When AlCpI adsorbed on Al/Ir-terminated IrAl(110) is calculated with rev-vdW-DF2, the minimum bond length from adsorbed-species aluminum to surface iridium is 2.52 Å, the nearest-neighbor distance from adsorbate Al to surface Al is 2.56 Å, the minimum bond length from adsorbed-species carbon to surface iridium is 2.22 Å, the minimum bond length from adsorbed-species carbon to surface aluminum is 2.35 Å, the longest C–C bond in the adsorbed species is 1.52 Å and the adsorbate Al–C bond length is 2.17 Å.